Within r2SCAN, an O atom (bonded to 2 Ga and 1 Zn at 1.82 to 2.00 Å) in amorphous InGaZnO4 of low density (5.24 g/cm³) (defect-free, quenched sample 6) (remark: such values missed their lab check; a learned potential made the glass; the sign means little, as η is near 1) is found to have a ¹⁷O quadrupolar coupling constant C_Q of 4.43 MHz and an asymmetry parameter of the nuclear quadrupole interaction of 0.92.